DFT-PBEsol gives CsHgBiF6 (11-20) (P312) (9.4 Å thick film) a surface formation energy of 0.19 J m-2. vdW-DF2 gives V7Ge (100) (I4/mmm) (4.2 Å thick film) (remark: doubtful: it includes the strain energy of another functional's geometry) a surface formation energy of 1.78 J m-2. hybrid DFT (HSE06) predicts that Au3Ag4 (010) (Immm) (8.2 Å thick film) (remark: doubtful: it includes the strain energy of another functional's geometry) has a surface formation energy of 0.92 J m-2. DFT (r2SCAN) gives ordered In0.2Ga0.8P0.2Sb0.8 (11-20) (R3m) (6.4 Å thick film) a surface formation energy of 0.51 J m-2. r²SCAN+SOC predicts that BaPd2SnSb (010) (P21/m) (4.7 Å thick film) (remark: doubtful: it includes the strain energy of another functional's geometry) has a surface formation energy of 0.71 J m-2. PET-OMat-S (machine-learned potential) gives CaY2Au2CuIn3 (110) (Amm2) (3.6 Å thick film) a surface formation energy of 0.94 J m-2. hybrid DFT (HSE06) gives Sc2Au3In (10-10) (P-3m1) (12.3 Å thick film) (remark: doubtful: it includes the strain energy of another functional's geometry) a surface formation energy of 1.19 J m-2. DFT-PBEsol predicts that In2AlPAs2 (10-10) (P-3m1) (6.7 Å thick film) has a surface formation energy of 0.57 J m-2. DFT (r2SCAN) gives MgSO4 (110) (I41/amd) (11.6 Å thick film) a surface formation energy of 0.55 J m-2. PET-OMAD-S (machine-learned potential) predicts that the (110) surface of HgZnO2 (I-42d) (8.8 Å film) has a surface formation energy of 0.51 J m-2. DFT-PBEsol predicts that the (10-10) surface of Hf3PtCu2Zn3 (P-62m) (17.7 Å film) has a surface formation energy of 2.28 J m-2. PET-MAD-S 1.6 (machine-learned potential) predicts that TiAl (001) (I41/amd) (13.1 Å thick film) has a surface formation energy of 1.68 J m-2.